crystal; system; functional; remark; transition level below conduction band (+1/-1, between each charge's most stable site) [eV]
interstitial hydrogen in amorphous indium silicon oxide (In:Si = 14:1); mean across samples; HISS; "a learned potential made the glass; not checked against measurements; some of its traps are shallow in r2SCAN, and may ionise in a larger cell"; -0.72